DFT results

[r²SCAN+U] MgNi2O4 [I41/a, tetragonal]: nickel 3d occupation number per atom = 8.0, barycentre of the filled part of the Ni 3d band referenced to the valence band edge E_v = -3.79 eV, oxygen 2p occupation number per atom = 5.1, barycentre of the filled part of the O 2p band referenced to the valence band edge E_v = -3.72 eV
[r²SCAN+U] K2CoF6 [Fm-3m]: potassium 3p occupation number per atom = 6.0, barycentre of the filled part of the K 3p band referenced to the valence band edge E_v = -9.51 eV, cobalt 3d occupation number per atom = 6.7, barycentre of the filled part of the Co 3d band referenced to the valence band edge E_v = -3.32 eV, fluorine 2p occupation number per atom = 5.6, barycentre of the filled part of the F 2p band referenced to the valence band edge E_v = -1.92 eV
[r²SCAN] Ti6In2S [P-62m]: sulfur 3p occupation number per atom = 4.5, normalized first moment of the occupied S 3p projected density of states about E_F = -6.38 eV
[r²SCAN+rVV10] C6H2Cl3OTl [C2/c, monoclinic]: thallium 6s occupation number per atom = 1.8, barycentre of the filled part of the Tl 6s band referenced to the valence band edge E_v = -3.84 eV, thallium 6p occupation number per atom = 0.7, barycentre of the filled part of the Tl 6p band referenced to the valence band edge E_v = -4.19 eV, hydrogen 1s occupation number per atom = 0.7, barycentre of the filled part of the H 1s band referenced to the valence band edge E_v = -6.47 eV
[r²SCAN+rVV10] C16H15BrN2O2 [Cc, monoclinic]: carbon 2p occupation number per atom = 2.7, barycentre of the filled part of the C 2p band referenced to the valence band edge E_v = -5.55 eV, hydrogen 1s occupation number per atom = 0.7, barycentre of the filled part of the H 1s band referenced to the valence band edge E_v = -5.90 eV, oxygen 2p occupation number per atom = 4.6, barycentre of the filled part of the O 2p band referenced to the valence band edge E_v = -3.85 eV
[r²SCAN+rVV10] Na2GaAlTe4 [I-4, tetragonal]: gallium 4s occupation number per atom = 1.1, barycentre of the filled part of the Ga 4s band referenced to the valence band edge E_v = -6.80 eV, gallium 4p occupation number per atom = 1.9, aluminum 3p occupation number per atom = 1.9, tellurium 5s occupation number per atom = 1.7, barycentre of the filled part of the Te 5s band referenced to the valence band edge E_v = -10.51 eV
[r²SCAN] 211 MAX phase Nb2AlC: niobium 4d occupation number per atom = 4.1, normalized first moment of the occupied Nb 4d projected density of states about E_F = -3.18 eV, aluminum 3p occupation number per atom = 2.1, normalized first moment of the occupied Al 3p projected density of states about E_F = -3.00 eV, carbon 2p occupation number per atom = 3.1, normalized first moment of the occupied C 2p projected density of states about E_F = -4.70 eV
[r²SCAN+rVV10] NdTbH2I4 [P-6m2, hexagonal]: neodymium 5d occupation number per atom = 2.0, terbium 5d occupation number per atom = 2.0, hydrogen 1s occupation number per atom = 1.2, barycentre of the filled part of the H 1s band referenced to the valence band edge E_v = -2.44 eV, iodine 5p occupation number per atom = 5.2, barycentre of the filled part of the I 5p band referenced to the valence band edge E_v = -1.84 eV
[r²SCAN] W2CrFe3 [R-3m]: tungsten 5d occupation number per atom = 5.0, normalized first moment of the occupied W 5d projected density of states about E_F = -2.82 eV, chromium 3d occupation number per atom = 5.2, normalized first moment of the occupied Cr 3d projected density of states about E_F = -2.43 eV, iron 3d occupation number per atom = 6.7, normalized first moment of the occupied Fe 3d projected density of states about E_F = -2.94 eV
[r²SCAN] Ni4Zn3Al [P4/mmm]: nickel 3d occupation number per atom = 9.0, normalized first moment of the occupied Ni 3d projected density of states about E_F = -2.02 eV, zinc 3d occupation number per atom = 10, normalized first moment of the occupied Zn 3d projected density of states about E_F = -7.50 eV, aluminum 3p occupation number per atom = 2.6, normalized first moment of the occupied Al 3p projected density of states about E_F = -4.58 eV
[r²SCAN] NiIn3Sn [C2/m, monoclinic]: tin 5s occupation number per atom = 1.5, normalized first moment of the occupied Sn 5s projected density of states about E_F = -6.81 eV, tin 5p occupation number per atom = 2.5, normalized first moment of the occupied Sn 5p projected density of states about E_F = -3.11 eV
[r²SCAN] AgBi2F11 [Ibam]: silver 4d occupation number per atom = 9.6, normalized first moment of the occupied Ag 4d projected density of states about E_F = -0.75 eV, bismuth 6s occupation number per atom = 1.1, normalized first moment of the occupied Bi 6s projected density of states about E_F = -9.44 eV, bismuth 6p occupation number per atom = 0.8, normalized first moment of the occupied Bi 6p projected density of states about E_F = -5.09 eV